Computed values

Formula & Symmetry & Case & Theory & Remark & Result \\
\hline
Hf3Co2NiSi3 & P3m1 & neutral Si interstitial, 36-atom cell & DFT-HSE06 & - & density of states N(E) averaged over approximately EF ± 0.4 eV 0.330 states/eV per atom \\
monoclinic YZr5N6 & No. 12 & - & WC & - & density of states N(E) averaged over approximately EF ± 0.4 eV 0.306 states/eV per atom \\
orthorhombic TaPt2Pd & No. 59 & tungsten on the tantalum site, substitution level 1/8 & r2SCAN+SOC & - & density of states N(E) averaged over approximately EF ± 0.4 eV 0.452 states/eV per atom \\
cubic NaCrF6 & No. 225 & strontium on the sodium site, substitution level 1/4 & r2SCAN+rVV10 & doubtful: the run may have ended in a false, metastable or unconverged electronic or spin state & density of states N(E) averaged over approximately EF ± 0.4 eV 0.395 states/eV per atom \\
monoclinic AgSn4 & No. 12 & neutral tin vacancy, supercell of 30 atoms & SCAN+rVV10 & - & density of states N(E) averaged over approximately EF ± 0.4 eV 0.419 states/eV per atom \\
perovskite LiNiH3 & - & - & WC & - & density of states N(E) averaged over approximately EF ± 0.4 eV 0.156 states/eV per atom \\
Ti2CdC & P63/mmc & neutral O interstitial, 32-atom cell & SOGGA & - & density of states N(E) averaged over approximately EF ± 0.4 eV 0.629 states/eV per atom \\
orthorhombic Mg2Ag3In & No. 65 & - & DFT (LDA) & - & density of states N(E) averaged over approximately EF ± 0.4 eV 0.257 states/eV per atom \\
hexagonal HfTaB4 & No. 191 & vanadium on the hafnium site, substitution level 1/4 & r2SCAN+rVV10 & - & density of states N(E) averaged over approximately EF ± 0.4 eV 0.248 states/eV per atom; spin polarization around the Fermi energy 12.45 %; net spin magnetisation per cell 1.5 μ_B; maximum spin magnetic moment on a single atom 1.322 μ_B \\
orthorhombic TiMo3Se8 & No. 25 & neutral titanium-on-molybdenum antisite defect (site 3 of 3), supercell of 48 atoms & GFN1-xTB (tight binding) & doubtful: it relaxed to a cell whose proportions differ from the given one's by over 8% & density of states N(E) averaged over approximately EF ± 0.4 eV 0.566 states/eV per atom \\
Ge6SiC & P1 & neutral C vacancy, 32-atom cell & DFT-HSE06 & - & density of states N(E) averaged over approximately EF ± 0.4 eV 0.151 states/eV per atom \\
cubic Ta3Ru & No. 223 & neutral tantalum vacancy, supercell of 32 atoms & DFT-HSE06 & - & density of states N(E) averaged over approximately EF ± 0.4 eV 0.530 states/eV per atom \\
trigonal HfWC & No. 157 & niobium on the tungsten site, 16.7% Nb substitution & LDA (VWN) & - & density of states N(E) averaged over approximately EF ± 0.4 eV 0.528 states/eV per atom \\
tetragonal YAu2Al2 & No. 139 & - & DFT-PBEsol & - & density of states N(E) averaged over approximately EF ± 0.4 eV 0.501 states/eV per atom \\
trigonal AgZn7Ga4 & No. 164 & - & N12 & - & density of states N(E) averaged over approximately EF ± 0.4 eV 0.308 states/eV per atom \\
monoclinic Hf4NbC2N3 & No. 8 & neutral hafnium vacancy (site 2 of 4), supercell of 30 atoms & DFT-HSE06 & - & density of states N(E) averaged over approximately EF ± 0.4 eV 0.189 states/eV per atom \\